First-principles data

Q: What does rVV10 give for Bi incorporated on the Se sublattice (Bi_Se) (site 1 of 3) in ZrSn3Se8 [P2/m] (1 out of 16)?
A: The mean density of states in a window of roughly ±0.4 eV centred on EF is 0.350 states/eV per atom.

Task: estimate the r²SCAN result for SrCa2LaIr [P4/mmm].
Answer: mean density of states in a window of roughly ±0.4 eV centred on EF 0.684 states/eV per atom

Task: estimate the GAM result for W incorporated on the Nb sublattice (W_Nb) in A15 Nb3Au (1 out of 24).
Answer: mean density of states in a window of roughly ±0.4 eV centred on EF 1.231 states/eV per atom

Q: What does HSE06 give for Nb incorporated on the Ta sublattice (Nb_Ta) (site 3 of 3) in Ta5Mo4 [P-3m1] (1 out of 20)?
A: The mean density of states in a window of roughly ±0.4 eV centred on EF is 0.681 states/eV per atom.

Q: What does optB88-vdW give for Na incorporated on the Ca sublattice (Na_Ca) in CaFePN [P4/nmm] (1 out of 8)?
A: The mean density of states in a window of roughly ±0.4 eV centred on EF is 0.338 states/eV per atom.

Q: What does r2SCAN+SOC give for Nb5Si3 [Fmmm]?
A: The mean density of states in a window of roughly ±0.4 eV centred on EF is 0.391 states/eV per atom.

Q: What does rVV10 give for Se incorporated on the S sublattice (Se_S) in HfSnS2Te2 [P-3m1] (1 out of 8)?
A: The mean density of states in a window of roughly ±0.4 eV centred on EF is 0.246 states/eV per atom.

Task: estimate the HISS result for Sr2Rh4Sn3Sb [C222].
Answer: mean density of states in a window of roughly ±0.4 eV centred on EF 0.381 states/eV per atom

Q: What does BEEF-vdW give for Mn substituting for Cu in Sr3Au4Cu2 [C2/m] (1 in 6)?
A: The mean density of states in a window of roughly ±0.4 eV centred on EF is 0.445 states/eV per atom, the spin polarization P close to the Fermi level is -14.25 %, the total magnetization of the cell is 3.979 μ_B and the maximum atom-resolved spin moment is 3.967 μ_B.

Task: estimate the r2SCAN+rVV10 result for 2H-NbS2 [P6_3/mmc].
Answer: mean density of states in a window of roughly ±0.4 eV centred on EF 0.691 states/eV per atom

Task: estimate the r2SCAN-L result for Ca2Pt2Ge [Fdd2].
Answer: mean density of states in a window of roughly ±0.4 eV centred on EF 0.393 states/eV per atom

Task: estimate the r²SCAN result for Sc3ZnS [Cmcm].
Answer: mean density of states in a window of roughly ±0.4 eV centred on EF 0.685 states/eV per atom, modulus of rigidity (Hill average) 47.41 GPa, VRH-averaged elastic modulus E 119.2 GPa, Hill-averaged Poisson ratio 0.257, longitudinal sound speed in the polycrystalline material 6.134 km/s and S-wave velocity of the polycrystalline material 3.509 km/s

Q: What does BEEF-vdW give for Pd incorporated on the Ir sublattice (Pd_Ir) in IrRhNi2 [I-4m2] (1 out of 9)?
A: The mean density of states in a window of roughly ±0.4 eV centred on EF is 1.552 states/eV per atom.

Q: What does MS1 give for Y6In3O2 [I4/mmm]?
A: The mean density of states in a window of roughly ±0.4 eV centred on EF is 0.511 states/eV per atom.

Q: What does LDA give for BaGa3Si [I4mm]?
A: The mean density of states in a window of roughly ±0.4 eV centred on EF is 0.277 states/eV per atom.

Task: estimate the HSE06 result for Hf substituting for Cu in PtCu3 [Pm-3m] (1 in 24).
Answer: mean density of states in a window of roughly ±0.4 eV centred on EF 0.199 states/eV per atom

Task: estimate the r²SCAN result for Y3ScIr4 [P4/mmm].
Answer: mean density of states in a window of roughly ±0.4 eV centred on EF 0.359 states/eV per atom

Task: estimate the PBEsol result for Ti3AuN [Cmcm].
Answer: mean density of states in a window of roughly ±0.4 eV centred on EF 0.756 states/eV per atom

Task: estimate the r2SCAN-L result for Mo substituting for Zr in ZrRu3C [Pm-3m] (1 in 8).
Answer: mean density of states in a window of roughly ±0.4 eV centred on EF 0.400 states/eV per atom

Q: What does HSE06 give for In substituting for Au in YAu2 [I4/mmm] (1 in 18)?
A: The mean density of states in a window of roughly ±0.4 eV centred on EF is 0.281 states/eV per atom.

Q: What does HSE12s give for Au3Ag2In3 [P63/mcm]?
A: The mean density of states in a window of roughly ±0.4 eV centred on EF is 0.232 states/eV per atom.

Q: What does PBEsol give for Ni incorporated on the Ti sublattice (Ni_Ti) in L12 TiAl3 (doped with 11.1% nickel)?
A: The mean density of states in a window of roughly ±0.4 eV centred on EF is 0.485 states/eV per atom.

Q: What does PBEsol give for Ta2Ru3Co3 [P4mm]?
A: The mean density of states in a window of roughly ±0.4 eV centred on EF is 1.112 states/eV per atom.

Task: estimate the PBEsol result for neutral Nb on the Hf site (Nb_Hf) (next to 2 C and 4 N) in Hf2Nb2CN3 [P4/mmm] (calculated in a cell of 32 atoms).
Answer: mean density of states in a window of roughly ±0.4 eV centred on EF 0.399 states/eV per atom

Task: estimate the SG4 result for Ag incorporated on the Mg sublattice (Ag_Mg) in Ba2MgAl7 [P-4m2] (1 out of 4).
Answer: mean density of states in a window of roughly ±0.4 eV centred on EF 0.315 states/eV per atom

Q: What does r2SCAN+SOC give for a neutral vacancy on the In sublattice (V_In) (next to 12 Sr) in Sr7In3O2 [P2/m] (calculated in a cell of 24 atoms)?
A: The mean density of states in a window of roughly ±0.4 eV centred on EF is 0.346 states/eV per atom.

Q: What does HSE06 give for C incorporated on the N sublattice (C_N) (site 1 of 2) in YHf2N3 [C2/m] (1 out of 15)?
A: The mean density of states in a window of roughly ±0.4 eV centred on EF is 0.189 states/eV per atom.

Q: What does PBEsol give for Cu11Al [P-62m]?
A: The mean density of states in a window of roughly ±0.4 eV centred on EF is 0.311 states/eV per atom.

Q: What does LDA give for Sn substituting for Pd in PdIn [Pm-3m] (1 in 16)?
A: The mean density of states in a window of roughly ±0.4 eV centred on EF is 0.333 states/eV per atom.

Task: estimate the r2SCAN+rVV10 result for a neutral Ca-on-Co antisite in CaLaCo4 [F-43m] (24-atom cell).
Answer: mean density of states in a window of roughly ±0.4 eV centred on EF 0.839 states/eV per atom, spin polarization P close to the Fermi level -50.30 %, total magnetization of the cell 16.3 μ_B and maximum atom-resolved spin moment 1.513 μ_B

Task: estimate the BEEF-vdW result for Ta4V4Ga3Ge [P2/m].
Answer: mean density of states in a window of roughly ±0.4 eV centred on EF 0.742 states/eV per atom

Task: estimate the r2SCAN+rVV10 result for L21 MnCo2Sn.
Answer: mean density of states in a window of roughly ±0.4 eV centred on EF 0.535 states/eV per atom, spin polarization P close to the Fermi level 4.44 % and maximum atom-resolved spin moment 3.432 μ_B
Experiment gives it an ordered moment of 3.6 μB (L2_1, for Mn).